First-principles data

a free-standing α-PbO2-type (Pbcn) SnO2(001) slab with 5 cation layers (indices based on a 4.7 × 5.7 × 5.2 Å unit cell, bare surfaces) was studied in r²SCAN+rVV10 (remark: not checked against measurements), where its surface stress along the 4.72 Å cell edge (tensile positive) equals 3.04 N/m, its surface stress τ transverse to the 4.72 Å unit-cell edge (τ > 0 tensile) equals 2.71 N/m and its shear surface stress abs(f12) (axis 1 along the 4.72 Å lattice vector) equals 0.00 N/m.